DFT results

| compound | symmetry | case | theory | remark | result |
|---|---|---|---|---|---|
| Ta8Zn | I4/mmm | - | DFT-r2SCAN | - | cell volume per atom 18 Å³/atom |
| SrInAlGe2 | P3m1, No. 156 | - | DFT-HSE06 | - | computed Eg 0.0 eV |
| LaNi6Cu6 | C2/m, No. 12 | Co-on-Ni substitution (Co_Ni) (12-fold site), 1 out of 12 | TM | doubtful | total spin magnetic moment of the cell 2.119 Bohr magnetons |
| RhPtGe | F-43m, No. 216 | (110) face, 4.1 Å thick film | r²SCAN+SOC | - | density of electronic states g(E) within roughly 0.2 eV on either side of the Fermi level 0.957 states/eV per atom |